Computed values

formula; system; theory; remark; per-cell infrared absorption intensity for light polarized normal to the surface [km/mol]
α-quartz SiO2(10-10) with 7.6 vicinal silanols per nm²; "band of the Si-O stretch of OH bonded to Si (the lower in wavenumber of 2 such; 5 modes per cell), computational cell 1.3 nm² in area"; DFT (PBEsol); not checked against measurements; 8.7